Q: What does MACE-MPA-0+D3(BJ) (machine-learned potential) give for monoclinic SnGeBi4Te8 in Cm, monoclinic (-1.5% uniaxial deformation along [010])?
A: The energy relative to the unstrained structure is 0.828 meV atom⁻¹ and the uniaxial normal stress (compression negative) is -0.544 GPa.

Q: What does SCAN give for rhombohedral Na3Ag3As2 in R-3m, rhombohedral?
A: The theoretical direct gap E_g,dir is 0.715 eV.

Q: What does DFT (PBEsol) give for tetragonal MgMn4Se2Te3 in I-4m2, tetragonal?
A: The magnetization M is 1.96 μB per atom.

Q: What does DFT (PBEsol) give for cubic TaMnCoAl in F-43m, cubic?
A: The longitudinal sound velocity v_l (polycrystalline) is 6.192 km s⁻¹, the polycrystalline transverse sound velocity is 3.531 km s⁻¹ and the Debye temperature from elastic constants is 500.9 K.